Q: What does HSEsol give for TiSnS3Se (Pm)?
A: The density of states within about 0.2 eV of the Fermi level is 0.126 states/eV per atom.

Q: What does r²SCAN+rVV10 give for cubic AgAuSn (F-43m, cubic)?
A: The density of states within about 0.2 eV of the Fermi level is 0.361 states/eV per atom and the mean Fermi velocity is 11.48 10⁵ m/s.

Q: What does PBEsol give for HfWGe2Si2 (P4mm) (on the lattice of NbWGe2Si2)?
A: The density of states within about 0.2 eV of the Fermi level is 0.289 states/eV per atom, the Drude plasma energy (mean over directions) is 4.798 eV, the Drude plasma energy (in the basal plane) is 5.212 eV, the Drude plasma energy (along c) is 3.840 eV, the resistivity times mean free path, ρλ (mean over directions) is 15.22 10⁻¹⁶ Ω m² and the resistivity times mean free path, ρλ (in the basal plane) is 13.25 10⁻¹⁶ Ω m².

Task: estimate the mBEEF result for LaRhAl4Si2 (P4/mmm).
Answer: density of states within about 0.2 eV of the Fermi level 0.289 states/eV per atom

Task: estimate the PBEsol result for tetragonal YZrAs (P4/nmm, tetragonal).
Answer: density of states within about 0.2 eV of the Fermi level 0.899 states/eV per atom, shear modulus (Hill average) 51.21 GPa, Young's modulus (Hill average) 131.3 GPa, elastic constant C11 137.9 GPa, elastic constant C12 94.83 GPa and elastic constant C13 61.73 GPa

Task: estimate the HSEsol result for tetragonal LuY3Ag2 (P4/mmm, tetragonal).
Answer: density of states within about 0.2 eV of the Fermi level 0.829 states/eV per atom

Q: What does r2SCAN give for cubic Ir7Cu (Fm-3m, cubic) (on the lattice of Pt7Cu) (remark: doubtful)?
A: The density of states within about 0.2 eV of the Fermi level is 1.402 states/eV per atom.

Q: What does mBEEF give for L12 CrPd3 (+6.75% shear strain between [110] and [001]) (remark: not the ground state)?
A: The density of states within about 0.2 eV of the Fermi level is 1.161 states/eV per atom, the mean Fermi velocity is 2.954 10⁵ m/s, the spin polarisation near the Fermi level is 37.52 %, the largest spin moment on one atom is 3.446 μB, the energy relative to the unstrained cell is 13.30 meV/atom and the shear stress is 5.327 GPa.

Q: What does MS-B86bl give for MnNi5 (Cmmm)?
A: The density of states within about 0.2 eV of the Fermi level is 0.629 states/eV per atom, the spin polarisation near the Fermi level is -45.67 % and the largest spin moment on one atom is 3.531 μB.

Q: What does AM05 give for tetragonal CaCuGe (P4/nmm, tetragonal)?
A: The density of states within about 0.2 eV of the Fermi level is 0.513 states/eV per atom.

Task: estimate the HSE12 result for NbZr3Ga2 (Fmm2) (remark: doubtful: the average over energy may be far from the value at the Fermi level itself, and can even change the other way).
Answer: density of states within about 0.2 eV of the Fermi level 0.559 states/eV per atom

Task: estimate the HSE06 result for tetragonal SnTiGe2Te2 (P4mm, tetragonal) (+2.4% uniaxial strain along [001]).
Answer: density of states within about 0.2 eV of the Fermi level 0.339 states/eV per atom, energy relative to the unstrained cell 2.708 meV/atom and uniaxial stress, positive in tension 1.386 GPa

Task: estimate the r²SCAN+rVV10 result for SnZrSe3Te (P3m1).
Answer: density of states within about 0.2 eV of the Fermi level 0.107 states/eV per atom

Task: estimate the r2SCAN result for rhombohedral AgPt2Zn2Ga2 (R-3m, rhombohedral).
Answer: density of states within about 0.2 eV of the Fermi level 0.266 states/eV per atom

Q: What does HISS give for cubic SrAg5 (F-43m, cubic) (at 0.5 GPa) (remark: doubtful)?
A: The density of states within about 0.2 eV of the Fermi level is 0.389 states/eV per atom.

Task: estimate the r²SCAN-L result for monoclinic Ca2N2F (C2/c, monoclinic) (+1% biaxial strain in the (001) plane).
Answer: density of states within about 0.2 eV of the Fermi level 0.286 states/eV per atom

Q: What does HSE06 give for L12 HfPt3 (Pm-3m, cubic) (-0.75% biaxial strain in the (001) plane)?
A: The density of states within about 0.2 eV of the Fermi level is 0.048 states/eV per atom, the energy relative to the unstrained cell is 2.164 meV/atom and the mean in-plane stress, positive in tension is -2.899 GPa.

Task: estimate the HSE06 result for orthorhombic TiNi5 (Cmmm, orthorhombic) (-3% uniaxial strain along [001], other dimensions held).
Answer: density of states within about 0.2 eV of the Fermi level 0.463 states/eV per atom, energy relative to the unstrained cell 9.615 meV/atom and uniaxial stress, positive in tension -9.444 GPa

Task: estimate the HSE06 result for La3Zn2Ga (P4/mmm) (-0.75% biaxial strain in the (100) plane).
Answer: density of states within about 0.2 eV of the Fermi level 0.909 states/eV per atom, energy relative to the unstrained cell 0.664 meV/atom and mean in-plane stress, positive in tension -0.491 GPa

Q: What does r²SCAN+SOC give for KVF2Cl2 (P4/mmm)?
A: The density of states within about 0.2 eV of the Fermi level is 0.370 states/eV per atom, the largest spin moment on one atom is 1.858 μB and the largest orbital moment on one atom, in size is 0.023 μB.

Q: What does LDA give for hexagonal Ti6In2P (P-62m, hexagonal)?
A: The density of states within about 0.2 eV of the Fermi level is 0.862 states/eV per atom.

Task: estimate the SCAN result for trigonal MoPt2Au2 (P-3m1, trigonal) (-1% uniaxial strain along [1-100]).
Answer: density of states within about 0.2 eV of the Fermi level 0.792 states/eV per atom

Q: What does r2SCAN give for orthorhombic ZnPt2In (Pmm2, orthorhombic) (+1% biaxial strain in the (010) plane)?
A: The density of states within about 0.2 eV of the Fermi level is 0.258 states/eV per atom, the mean Fermi velocity is 10.92 10⁵ m/s, the energy relative to the unstrained cell is 2.256 meV/atom and the mean in-plane stress, positive in tension is 2.166 GPa.

Task: estimate the BLYP result for tetragonal HfCuGe (P4/nmm, tetragonal).
Answer: density of states within about 0.2 eV of the Fermi level 0.344 states/eV per atom